[r2SCAN ΔSCF on r2SCAN+rVV10 geometries] clean TiN(100) surface, surface Ti atom (bonded to H and 5 N; 0.1 Å below the adsorbate-free surface's top heavy atom; one of 2 alike) beside intact adsorbed SiH3(NMe2), coverage 0.86 per nm² (remark: its lab check passed, but had no case like this): Ti 2p3/2 core-level shift with respect to the substrate line = 0.07 eV, initial-state component of the Ti 2p3/2 binding energy shift with respect to the substrate line = 0.14 eV, final-state term of ΔEB(Ti 2p3/2) relative to the substrate peak = -0.07 eV
[r2SCAN ΔSCF on r2SCAN+rVV10 geometries] hydroxylated anatase TiO2(001) surface (4.7 terminal OH/nm²), surface Ti atom (bonded to 5 O, and to N of the adsorbate; 1.6 Å below the adsorbate-free surface's top heavy atom; one of 2 alike) beside intact adsorbed N2H4, coverage 0.78 per nm² (remark: the real surface's full reconstruction is left out; less sure for a transition metal in a compound): Ti 2p3/2 core-level shift with respect to the substrate line = -0.10 eV, initial-state component of the Ti 2p3/2 binding energy shift with respect to the substrate line = -0.26 eV, final-state term of ΔEB(Ti 2p3/2) relative to the substrate peak = 0.16 eV
[r2SCAN ΔSCF on r2SCAN+rVV10 geometries] OH/H-terminated Si0.5Ge0.5(100) (OH on Si and H on Ge of each dimer, alternating sides along the row), Ti atom (in C6H18N3Ti; bonded to 3 N, and to O of the surface) of the adsorbed product of the step O-H* + Ti(NMe2)4 → O-Ti(NMe2)3* + HNMe2, coverage 0.82 per nm² (remark: not checked against measurements; one random arrangement of the alloy; the product may have lower forms; less sure, as electrons probably drifted into a level that the hole pulls down; less sure for a transition metal in a compound): core-level Ti 2p3/2 binding-energy shift (relative to Ti bonded to 4 N in gaseous Ti(NMe2)4) = -0.45 eV, final-state (screening) part of the Ti 2p3/2 shift (relative to Ti bonded to 4 N in gaseous Ti(NMe2)4) = -1.10 eV
[r2SCAN ΔSCF on r2SCAN+rVV10 geometries] clean (001)-oriented C54 TiSi2 surface, surface Ti atom (bonded to 7 Si, and to O and C of the adsorbate; level with the adsorbate-free surface's top heavy atom) beside intact adsorbed COS, coverage 0.64 per nm² (remark: its lab check passed, but had no case like this; the thin slab distorts; the surface is metastable, as it has a lower form; partly dissociated, with a bond stretched by over 18%): Ti 2p3/2 core-level shift with respect to the substrate line = 0.66 eV, initial-state component of the Ti 2p3/2 binding energy shift with respect to the substrate line = 0.91 eV, final-state term of ΔEB(Ti 2p3/2) relative to the substrate peak = -0.25 eV
[PBEsol ΔSCF on r2SCAN+rVV10 geometries] a-InGaZnO4 functionalized with OH at 6.9 groups/nm², Ti atom (in C4H13N2OTi; bonded to O and 2 N, and to 2 O of the surface) of the adsorbed product of the step O-Ti(NMe2)3* + H2O → O-Ti(NMe2)2(OH)* + HNMe2 (earlier: Ti(NMe2)4 binds at O-H and loses NMe2 as HNMe2), coverage 0.86 per nm² (remark: not checked against measurements; one small patch, and a learned potential made the glass; the surface is metastable, as it has a lower form; the product may have lower forms; less sure for a transition metal in a compound): core-level Ti 2p3/2 binding-energy shift (relative to Ti bonded to 4 N in gaseous Ti(NMe2)4) = 0.83 eV